1. Mg12Ni23VO36 (space group Cm): r2SCAN+U largest atomic moment 2.22 μB, magnetisation 0.02 T, lead of parallel spins over the best other order -70 meV per magnetic atom
2. Mn8Sb15O29(AsO4) (space group Pm): r2SCAN+U largest atomic moment 4.20 μB, magnetisation 0.00 T, lead of parallel spins over the best other order -27 meV per magnetic atom
3. Zr4Mn3Fe3Ni2 (space group R-3m): r²SCAN (remark: the magnetic order is undecided) largest atomic moment 3.13 μB, magnetisation 0.54 T, size of the spin polarisation at Fermi level 20 %, lead of parallel spins over the best other order 0.0 meV per magnetic atom
4. BaYbS2 (space group R-3m): r2SCAN+rVV10 (remark: the magnetic order is undecided) largest atomic moment 0.12 μB, magnetisation 0.01 T, lead of parallel spins over the best other order 3 meV per magnetic atom
5. MnHAsO3 (space group P-31m): r2SCAN+U+rVV10 (remark: the magnetic order is undecided) largest atomic moment 4.29 μB, magnetisation 0.11 T, lead of parallel spins over the best other order -5 meV per magnetic atom
6. FeWN2 (space group P6_3mc): r²SCAN largest atomic moment 3.43 μB, magnetisation 0.00 T, size of the spin polarisation at Fermi level 0.00 %, lead of parallel spins over the best other order -4 meV per magnetic atom
7. YNi2 (space group P6/mmm): r²SCAN largest atomic moment 0.40 μB, magnetisation 0.00 T, size of the spin polarisation at Fermi level 0.00 %, lead of parallel spins over the best other order -4 meV per magnetic atom
8. Sc2MnRh (space group Fm-3m): r²SCAN largest atomic moment 4.04 μB, magnetisation 0.65 T, size of the spin polarisation at Fermi level 2 %, lead of parallel spins over the best other order 17 meV per magnetic atom
9. Co2Zn11 (space group I-43m): r²SCAN largest atomic moment 0.86 μB, magnetisation 0.10 T, size of the spin polarisation at Fermi level 58 %, lead of parallel spins over the best other order 22 meV per magnetic atom
10. TiCuSi (space group P-62m): r²SCAN largest atomic moment 0.60 μB, magnetisation 0.00 T, size of the spin polarisation at Fermi level 0.00 %, lead of parallel spins over the best other order -33 meV per magnetic atom
11. Sc3MoN4 (space group P2/c): r2SCAN+rVV10 largest atomic moment 0.89 μB, magnetisation 0.00 T, lead of parallel spins over the best other order -97 meV per magnetic atom
12. ScBr2 (space group P-3m1): r2SCAN+D4 largest atomic moment 0.25 μB, magnetisation 0.00 T, size of the spin polarisation at Fermi level 0.00 %, lead of parallel spins over the best other order -6 meV per magnetic atom
13. NiPt5 (space group I4/mmm): r²SCAN largest atomic moment 1.14 μB, magnetisation 0.30 T, size of the spin polarisation at Fermi level 17 %, lead of parallel spins over the best other order 14 meV per magnetic atom
14. Mn4Co3 (space group R-3): r²SCAN largest atomic moment 3.44 μB, magnetisation 1.83 T, size of the spin polarisation at Fermi level 85 %, lead of parallel spins over the best other order -116 meV per magnetic atom
15. Cu3HfTa3O12 (space group R3c): r²SCAN largest atomic moment 0.49 μB, magnetisation 0.11 T, size of the spin polarisation at Fermi level 100 %, lead of parallel spins over the best other order 13 meV per magnetic atom
16. AgSb2O6 (space group C2/c): r²SCAN largest atomic moment 0.48 μB, magnetisation 0.00 T, lead of parallel spins over the best other order -21 meV per magnetic atom